## cubic tungsten trioxide
PBE results
Poisson's ratio (Hill): 0.269
longitudinal acoustic velocity (polycrystalline average): 7.652 km/s
isotropic aggregate VS: 4.299 km/s
θD from the mean sound velocity: 590.9 K
measured: WO3 (phase not stated): Debye temperature 380 K (1 to 55 K, calorimetric, heat capacity)

## antiperovskite La3InO (space group Pm-3m)
PBEsol results
Poisson's ratio (Hill): 0.268
longitudinal acoustic velocity (polycrystalline average): 4.192 km/s
isotropic aggregate VS: 2.362 km/s
θD from the mean sound velocity: 267.0 K

## CsAlO2 (space group Fd-3m)
PBEsol results
Poisson's ratio (Hill): 0.293
longitudinal acoustic velocity (polycrystalline average): 5.821 km/s
isotropic aggregate VS: 3.148 km/s
θD from the mean sound velocity: 408.9 K

## L12 AuCu3 (space group Pm-3m)
PW91 results
Poisson's ratio (Hill): 0.366
longitudinal acoustic velocity (polycrystalline average): 4.263 km/s
isotropic aggregate VS: 1.962 km/s
θD from the mean sound velocity: 276.3 K
measured: Debye temperature 285 K (calorimetric, low-temperature limit)

## pyrite-type PdS2 (space group Pa-3)
LDA results
Poisson's ratio (Hill): 0.406
longitudinal acoustic velocity (polycrystalline average): 5.280 km/s
isotropic aggregate VS: 2.101 km/s
θD from the mean sound velocity: 279.3 K

## SrMgFeH6 (space group F-43m)
PBEsol results
Poisson's ratio (Hill): 0.342
longitudinal acoustic velocity (polycrystalline average): 5.179 km/s
isotropic aggregate VS: 2.536 km/s
θD from the mean sound velocity: 405.8 K

## zinc-blende gallium arsenide (space group F-43m)
PBEsol results
Poisson's ratio (Hill): 0.254
hardness (Vickers, empirical estimate): 6.295 GPa
longitudinal acoustic velocity (polycrystalline average): 4.920 km/s
isotropic aggregate VS: 2.828 km/s
θD from the mean sound velocity: 328.6 K
measured: Poisson's ratio 0.24, Knoop hardness 750 kgf/mm² (cubic, 298 K), longitudinal speed of sound 5.09 km/s (298 K), transverse speed of sound 3.35 km/s (single crystal, 300 K, piezoelectrically active shear mode), Debye temperature 360 K (zinc blende, calorimetric)

## HfOS (space group P213)
PBEsol results
Poisson's ratio (Hill): 0.323
longitudinal acoustic velocity (polycrystalline average): 5.297 km/s
isotropic aggregate VS: 2.706 km/s
θD from the mean sound velocity: 367.1 K